Calculated properties

With HSE06 hybrid DFT, we obtain for an interstitial Pt atom (Pt<sub>i</sub>) in InN (remark: an unsure finite-size correction; a lower state may be missing; this method missed its lab check on levels) a ZPL (e⁻ capture at q = +2) of 0.37 eV, a Franck-Condon shift d<sub>FC</sub> for capture of an electron by a center of charge +2 of 0.85 eV, an average vibrational quantum for electron capture by a centre of charge +2 of 54 meV and a classical barrier for electron capture by multiphonon emission at a center of charge +2 of 0.07 eV.

Calculations on the reaction HCOOH* → COOH* + H* on Ir(111) precovered with 2.9 PF3 per nm² (1.03 nm² cell) with r²SCAN+rVV10//rev-vdW-DF2 (remark: not checked against measurements) yield a reaction energy with each species adsorbed separately of -0.86 eV.

With DFT (PBEsol), we obtain for Ag diffusion along the Σ5 (001) twist grain boundary in fcc Cu (remark: the same calculation in r2SCAN missed its lab check) an energy of the segregated solute minus that at its most stable site in bulk Cu of -0.51 eV.

Calculations on gaseous CoCp(py) (name: (cyclopentadienyl)(pyridine)cobalt) with binary-encounter-Bethe (BEB) theory on Hartree-Fock orbitals with an ωB97M-V threshold (remark: not checked against measurements) yield a maximum of the total ionization cross section σ<sub>ion</sub>(E) for electron collisions of 26.4 Å² and an energy of the electron-impact ionisation cross-section maximum of 82 eV.

Calculations on the etch step (*Ge)GeHF2 + HCl(g) → *GeH + GeHClF2(g) (HCl breaking the last Ge-Ge back bond) on Ge(111):H (1 H per top Ge) (1.25 nm² supercell) with RPBE//r²SCAN+rVV10 (remark: r2SCAN+rVV10 missed its lab check on barriers) yield a barrier height ΔE‡ above the adsorbed pre-reaction complex of 1.81 eV, a saddle-point energy relative to the separated-reactant asymptote of 1.78 eV and a backward activation energy E<sub>a</sub>,b (adsorbed products as reference) of 1.87 eV.

With r²SCAN on r²SCAN+rVV10 geometries, we obtain for substitutionally Cl-doped HfS<sub>2</sub> (P-3m1, 1.04% of S sites, 3.1×10²⁰ cm⁻³) (periodically doped bulk layered solid, neutral dopants, cell held at the pristine r2SCAN+rVV10 size and shape, no spin-orbit interaction) (remark: the same calculation in HSE06 missed its lab check) an optical effective mass m*<sub>opt</sub> from rigidly filling the undoped host's conduction band with as many electrons of 0.668 m0 and a rigid-band unscreened plasma energy of the pristine host at equal electron density of 0.800 eV.

With r²SCAN on HSE06 geometries, we obtain for a F–Al defect pair (F<sub>N</sub>–Al<sub>Ga</sub>) in GaN (charge +1, spin 1/2, about Cs symmetry, nucleus: Al with 1 F at 1.81 Å and 3 N at 1.85 to 1.86 Å, part of the defect, 3.56 Å from the atom with the most spin) (remark: this charge is never the stable one) a quadrupole coupling constant C<sub>Q</sub>(²⁷Al) of 17.5 MHz and a Voronoi spin population of the atom of 0.004 electrons.

Calculations on Rh on the Al site (Rh<sub>Al</sub>) in rhombohedral LaAlO<sub>3</sub> with HSE06 hybrid DFT yield a minimum Rh–O interatomic distance in charge state -1 of 2.03 angstrom, a Rh off-site displacement, q = -1 of 0.00 angstrom, a minimum Rh–O interatomic distance in charge state -2 of 2.16 angstrom and a Rh off-site displacement, q = -2 of 0.01 angstrom.